DFT results

With DFT (PBEsol), we obtain for La segregated at the Σ5 (310)[001] symmetric tilt grain boundary in fcc Cu (solute coverage of one atom per 0.81 nm²) (remark: the same calculation in r2SCAN missed its lab check) a segregation energy at the most stable site, relative to a substitutional site in bulk Cu (negative = favorable segregation) of -2.62 eV.